DFT results

epsilon-indium monoselenide (space group P-6m2, hexagonal) / r²SCAN+rVV10 / energy spacing of the two uppermost valence bands: 1.05 eV
Ca3Ti2O7 (space group Cmc21) / r2SCAN meta-GGA / energy spacing of the two uppermost valence bands: 0.00 eV
orthorhombic YZr2F11 (space group Ibam, orthorhombic) / r2SCAN meta-GGA / energy spacing of the two uppermost valence bands: 0.00 eV
Cs3RbAu2Sb2 (space group Pm) / r²SCAN+rVV10 / energy spacing of the two uppermost valence bands: 0.69 eV